Task: estimate the r2SCAN+rVV10 result for TiN(111) with 1 ML NH on the next N sites and adsorbed AlCl3 (non-dissociative adsorption, θ = 1.08 nm⁻²) (remark: an idealized termination; a bond of the surface opens).
Answer: shortest bond from adsorbate Al to surface N 1.86 Å, shortest hydrogen bond (N-H···Cl, from the surface's H to the acceptor) 2.30 Å and largest change in Al-Cl bond length on adsorption 0.115 Å

Q: What does LAK on r2SCAN geometries give for an O atom (bonded to 1 In, 2 Ga and 1 Zn at 1.88 to 2.37 Å) in amorphous mixed oxide of indium, gallium and zinc in the atomic proportions 1:3:2 (pristine, quenched model 5) (remark: such values missed their lab check; a learned potential made the glass)?
A: The quadrupole coupling C_Q of ¹⁷O is 3.62 MHz.

Task: estimate the r2SCAN result for a pair made of substitutional C on the O site and substitutional Li on the Ga site in beta-gallium oxide (energetically preferred configuration in each charge state) (remark: not checked against measurements).
Answer: lowest principal value of the elastic dipole (positive if it expands the crystal) (charge +2, Fermi level at the valence band top) 3.6 eV, middle principal value of the elastic dipole (positive if it expands the crystal) (charge +2, Fermi level at the valence band top) 10.6 eV and highest principal value of the elastic dipole (positive if it expands the crystal) (charge +2, Fermi level at the valence band top) 21.2 eV

Task: estimate the r2SCAN+rVV10 result for layered hexagonal AlN alloyed with Sc (12.5% of the cation sublattice), flat layers imposed (zero stress, one Al42Sc6N48 special quasirandom structure (SQS)).
Answer: mean Bader charge of Al 2.52 e, mean Bader charge of Sc 1.88 e and mean Bader charge of N -2.44 e

Task: estimate the rev-vdW-DF2//r2SCAN+rVV10 result for W(CO)6 adsorbed on clean W(110) surface (in-plane cell area 1.13 nm²) (remark: this method missed its lab check on desorption; the adsorbed molecule has a nearly broken bond).
Answer: molecular adsorption energy (negative if bound) -4.77 eV

Task: estimate the optB88-vdW//r2SCAN+rVV10 result for the reaction [C7H5O2]* + Ru(EtCp)2 → EtCp* + [C7H5O2]Ru(EtCp) (Ru(EtCp)2 = bis(ethylcyclopentadienyl)ruthenium) at a full inhibitor layer of benzoic acid (bound by PhCOOH + OH* → C7H5O2* + H2O; 0.7 per nm²) on methylated amorphous SiO2 with 2.8 Si-CH3/nm² and 1.4 OH/nm² (model of SiOCH) (in-plane cell area 1.45 nm²) (remark: not checked against measurements; one patch of a glass that a learned potential made; the slab may have a lower form).
Answer: reaction energy (from the separated reactants to the separated products) 2.59 eV

Task: estimate the r2SCAN result for a pair made of substitutional Cl on the O site and an O vacancy in α-alumina (charge +1, atom: Cl with 4 Al at 2.15 to 2.29 Å and 9 O at 2.64 to 2.78 Å, part of the defect).
Answer: Bader charge of Cl (ground state) -0.93 e

Q: What does DD-PBE0 on r2SCAN geometries give for an Ge atom inserted into amorphous SiO2 (+1 charge state, Fermi level at the middle of the gap, averaged over supercells using the most stable site in each) (remark: not checked against measurements; a learned potential made the glass)?
A: The solution energy (against a free Ge atom) is -1.33 eV.